Q: What does r2SCAN+rVV10 give for the etch step (*O)3Si(OH) + HF(g) + NH3(g) → (*O)2SiF(OH) + *OH + NH3(g) (HF breaking the Si-O back bond, with NH3 as the proton's relay) on hydroxylated α-cristobalite SiO2(101) surface with a single-silanol density of 4.9 OH/nm² (surface area of 1.63 nm² per cell) (remark: not checked against measurements; the product is barely a minimum)?
A: The reaction energy (from the separated reactants to the adsorbed products, before desorption) is -0.72 eV.

Q: What does r2SCAN+rVV10//rev-vdW-DF2 give for the reaction N2H4* → 2 NH2* on Ru(10-15) precovered with 1.8 (Cp) per nm² (1.69 nm² cell) (remark: not checked against measurements)?
A: The reaction energy (each species adsorbed separately) is -2.52 eV.